First-principles data

r2SCAN, from the Fermi surface predicts that CsCl-type ruthenium monoaluminide has a mean plasma frequency of 8.03 eV.